Within DFT (LDA), O3 Sn2 (R-3, rhombohedral) is found to have a calculated bandgap energy of 2.4 eV.